DFT results

| crystal | symmetry | method | volume [Å³/atom] |
|---|---|---|---|
| Zn2Pb5Se2Te5 | R3m | GFN1-xTB (tight binding) | 27 |